First-principles data

crystal, symmetry, case, theory, remark, CBM effective mass [m₀]
Ca2Al2Te5, P-3m1, -, MN15-L, -, 0.36
CCl3F3Ge, C2/m, using the CCl3F3Si cell parameters, rVV10, doubtful, 2.18
Be2STe, I-42d, -, r2SCAN+rVV10, doubtful, 0.34
SnAu2Cl8, P-1, -, r2SCAN+D3(BJ), -, 1.02
HfSi3O8, C2/m, -, AM05, -, 0.86
C10H8I2N2Pt, C2/c, pressure: 4 GPa, TM, doubtful, 2.50
cubic BaZrO3, Pm-3m, -1% biaxial strain in the (110) plane, HISS, -, 0.48
OsO2F4, P6_1, "+1.5% biaxial strain parallel to (0001), zero out-of-plane strain", LDA, -, 2.74
CaPb3Ge2O8, C2, uniaxial strain ε = -0.5% along [010], HSE06, -, 1.21
Zn7STe6, I-4m2, -, mBEEF, -, 0.13
C3H6N8, P-1, +1% biaxial strain in the (001) plane, r2SCAN+D3(BJ), doubtful, 4.28
Cd3ZnS2Te2, R3m, -, r²SCAN, -, 0.12
Pb4ZnS3Se2, I4mm, -, r²SCAN, -, 0.24
Sr4BaS5, I4/mmm, -, GGA-PBEsol, -, 0.42
C3H12AlN, R3m, -, v2-sregTM, doubtful, 1.79
TiSHCl, R3m, -1.6% biaxial strain in the (0001) plane, r2SCAN+D3(BJ), -, 1.42
silver tantalate (AgTaO3), Pm-3m, -, r²SCAN, -, 0.36
Sr5N2Se2, C2/m, +3% (001) biaxial strain, GGA-PBEsol, -, 0.22
NaCaScF6, P3, -, r²SCAN, doubtful, 5.27
GaSCl, Amm2, "+1.5% biaxial strain parallel to (001), zero out-of-plane strain", r2SCAN+D3(BJ), -, 0.32
zinc antimonate (ZnSb2O6), C2/m, pressure: 15 GPa, GGA-PBEsol, -, 0.23
orthorhombic AgCNS, -, +2% (001) biaxial strain, r²SCAN, -, 0.83
C6H8O4, P1, -, HSE06+D3, doubtful, 2.44
Zn4O3S, I-42m, uniaxial strain ε = +1.6% along [110], optB88-vdW, -, 0.15